Simulation summary

1. Co_Ru at the Σ3 (112)[1-10] STGB in CsCl-type RuAl, substituting on the most open Ru site, one solute atom per 0.87 nm²: r2SCAN (remark: not checked against measurements; the host has moments that may be an artifact) bulk-to-segregation-site energy difference for the solute, substitutional in bulk RuAl as reference (negative = exothermic segregation) 0.07 eV